First-principles data

crystal & space group & system & functional & result & experiment \\
\hline
BaCo2O4 & Cmc21 & transition: Néel & r2SCAN+U fit to orders, Monte Carlo & T_N (fit to magnetic configurations) 499 K & - \\
TlInCl2 & P-1 & - & a fit to the RPA's screening (on r2SCAN's bands) & screening parameter 1.18 Å⁻¹ & - \\
Rb2O2 & P62 & - & r2SCAN meta-GGA & calculated VBM–CBM gap 1.18 eV & - \\
LaPtAu & Ima2 & - & r2SCAN+rVV10 & mass per unit volume 13.05 g cm⁻³; E_coh per atom 5.67 eV atom⁻¹; density of states at the Fermi level 0.554 per eV per atom & - \\
K3LiIrO4 & C2/c & - & r2SCAN meta-GGA & net magnetization 0.00 μB per atom & - \\
Ba2PBr & R-3m & - & DD-RSH-CAM with spin-orbit coupling & calculated difference between the lowest direct and fundamental band gaps (E_dir − Eg) in DD-RSH-CAM 0.00 eV & - \\
Y2Fe17C3 & R-3m & - & r2SCAN meta-GGA & volume per atom 12.5 A^3/atom & - \\
A-type Ho2O3 & - & - & r2SCAN meta-GGA & enthalpy of formation -3.88 eV atom⁻¹ & Ho2O3 (C-type, Ia-3): formation enthalpy = -1881 kJ/mol, or -3.899 eV/atom \\